DFT results

Calculations on O at a vacancy of W near W on Si's site in W5Si3 (I4/mcm) (replacing one 8h Si atom) with DFT-PBEsol (remark: not checked against measurements; may not be converged with the cell's size) yield a formation energy relative to that of off-center O on Si's site, at the 8h Si site of -0.49 eV.